With DFT (LDA), we obtain for Cd1 K2 Sn1 (Cmcm) a ΔHf of -0.25 eV atom⁻¹.
With PET-OMat-S (machine-learned potential), we obtain for Al1 Be1 Ir1 Zr1 (P-43m) a ΔHf of -0.52 eV atom⁻¹.